Calculated properties

We ran r²SCAN on Co dissolved interstitially in a-SiCN:H with 21% H (charge state +3, EF at midgap, averaged over the lowest-energy site of each cell) (remark: not checked against measurements; the glass is a bond-switching model; the guest binds to a flaw of the glass in some cells; the glass settled further in some cells) and found that its incorporation energy with respect to bulk Co is 4.47 eV and its solution energy referenced to the isolated Co atom is -0.15 eV. We ran rev-vdW-DF2 on r2SCAN+rVV10 geometries on one triplet O2 molecule in vitreous Nb2O5 (guest in the most stable position of one cell, its centre 2.87 Å from the nearest atom of the empty glass, nearest guest–host pair O–O at 2.92 Å) (remark: not checked against measurements; a learned potential made the glass; the search can miss sites where the gas takes an electron or reacts) and found that its dissolution energy (referenced to the free gas, negative if favorable) is -0.21 eV.